Within r2SCAN meta-GGA, SmPd2In in Fm-3m is found to have an atomic volume of 20 Å³ per atom.
LiCuFe₂TeS₃ in P222₁ was studied in r2SCAN meta-GGA, where its energy of the lowest non-ferromagnetic order relative to the ferromagnetic state equals -368 meV per magnetic atom.
BiTh₃Se₄Cl in Amm2 was studied in HSEsol, where its formation enthalpy equals -1.8 eV per atom.
Within r2SCAN meta-GGA, ZrIr2Cu in P4/mmm is found to have a ρ of 14.89 g/cm³, a decomposition energy ΔE_d (compound minus competing phases) of 52 meV atom⁻¹, an E_coh of 6.55 eV per atom and a total DOS at the Fermi energy of 0.81 per eV per atom.
La2I2Br in C2/m was studied in r2SCAN+D4 (remark: the crystal is unstable), where its iodine loss energy referenced to the elemental solid equals 2.15 eV per I atom.
Y₂CrO₄ in I4/mmm was studied in r2SCAN+U, where its atomic volume equals 13 Å³ per atom.
Cr₅Ga₃ in I4/mcm was studied in r2SCAN meta-GGA, where its formation enthalpy equals -0.1 eV per atom.
Within DFT (PBE), CsInSn₂S₆ in C2/m is found to have a ρ of 3.51 g/cm³, a decomposition energy ΔE_d (compound minus competing phases) of -37 meV atom⁻¹ and an E_coh of 3.43 eV per atom. Experimentally, CsInSn2S6 (trigonal) has a density of 3.681 g/cm³ (calculated from X-ray cell).
Within HSE06 hybrid DFT, CaY₂O₄ in Cmc2₁ is found to have a theoretical band gap E_g of 4.7 eV.
Within r2SCAN meta-GGA, cesium nitrate in P6₃/mmc is found to have a ρ of 3.39 g/cm³, a decomposition energy ΔE_d (compound minus competing phases) of 29 meV atom⁻¹ and an E_coh of 3.84 eV per atom. In experiments on CsNO3 (P31), the density is 3.66 g/cm³ (298 K).
Within r2SCAN meta-GGA, BaSrTaMoO₆ in P4/nmm is found to have a largest atom-resolved magnetic moment of 1.43 μ_B and a saturation magnetisation μ_0M_s of 0.00 T.
CrNi8Ga in P4/m was studied in r2SCAN+rVV10, where its net spin moment equals 0.6 μB/atom.
Li₄IrOsO₇ in P1 was studied in r2SCAN meta-GGA, where its atomic volume equals 10 Å³ per atom.
Mn₃Si₃B₂O₁₂ in Ia3̄d was studied in r2SCAN+U, where its net spin moment equals 0.0 μB/atom.
Within PBEsol, harmonic, TaIrBe in P-62m is found to have a PBEsol frequency of the lowest zone-center optical mode (imaginary given as negative) of 97 1/cm, a PBEsol maximum zone-center phonon frequency without the nonanalytic term of 637 1/cm, a lowest phonon frequency at cell-doubling q-points (PBEsol, negative if imaginary) of -85 1/cm, a largest imaginary phonon frequency from PBEsol (shown as negative, 0 if none) of -85 1/cm and a maximum phonon frequency (PBEsol) of 648 1/cm.
Within r2SCAN meta-GGA, Sc3NbH8 in Pm-3m is found to have a ρ of 3.79 g/cm³, a decomposition energy ΔE_d (compound minus competing phases) of -29 meV atom⁻¹, an E_coh of 3.76 eV per atom and a total DOS at the Fermi energy of 0.07 per eV per atom.
Within HSE06 hybrid DFT, Mn3(BO3)2 in Cc is found to have a theoretical E_g (direct) of 4.08 eV and a ρ of 3.80 g/cm³. When Mn3(BO3)2 (jimboite, Pnnm) is measured, the density is 4.09 g/cm³ (calculated from X-ray cell).
clinopyroxene NaMnGe₂O₆ was studied in DFT (PBEsol), where its ρ equals 4.57 g/cm³.
FeRhF₈ in C2/m was studied in r2SCAN+U, where its theoretical E_g (direct) equals 0.61 eV.
Ba₃Gd₂Lu₂O₉ in R3 was studied in DFT (PBE), where its net spin moment equals 0.0 μB/atom.
Na₂Cr₂SiO₆ in Cm was studied in DFT (PBE), where its ρ equals 3.83 g/cm³, its decomposition energy ΔE_d (compound minus competing phases) equals 68 meV atom⁻¹ and its E_coh equals 5.17 eV per atom.
VO(OH) in Pca21 was studied in r2SCAN+rVV10, where its formation enthalpy equals -2.1 eV per atom.
double perovskite LiBa₂ReO₆ in Fm3̄m was studied in r2SCAN meta-GGA, where its compression modulus equals 94 GPa.
Within HSE06 hybrid DFT, PbF2 in Fm-3m is found to have a theoretical E_g (direct) of 5.85 eV. In experiments on PbF2 (Fm-3m), the band gap is 5.0 eV (CaF2 type, approximate).
Within r2SCAN meta-GGA, Na2Mn3S4 in C222 is found to have a net spin moment of 0.0 μB/atom.
Within r2SCAN meta-GGA, Ba₃Mo₄O₁₃ in I4/mmm is found to have a largest atom-resolved magnetic moment of 0.47 μ_B, a saturation magnetisation μ_0M_s of 0.00 T, a magnitude of the spin polarisation P at the Fermi energy of 0.0 % and an energy of the lowest non-ferromagnetic order relative to the ferromagnetic state of -28 meV per magnetic atom.
Within DFT (PBE), LaCuZnP₂ in P3m1 is found to have a theoretical E_g (direct) of 0.78 eV.
Within r2SCAN meta-GGA, RuZn₆ in Fm3̄m is found to have a formation enthalpy of -0.2 eV per atom.
Within r2SCAN meta-GGA, OsZn₅ in P6₃/mmc is found to have a net spin moment of 0.0 μB/atom.
ordered MgSe₀.₅S₀.₅ in R3̄m was studied in an optimally tuned hybrid (PBE-based), where its tuned short-range Hartree–Fock exchange fraction equals 37.1 % and its spatial spread of the Wannier orbital on which the hybrid functional is tuned equals 2.26 Å².
Within r2SCAN meta-GGA, BaGa₂Sb₂O₇ in R32 is found to have a theoretical band gap E_g of 3.7 eV.
TiNbTe₂Se₂ in P2/m was studied in r2SCAN+rVV10, where its formation enthalpy equals -0.9 eV per atom.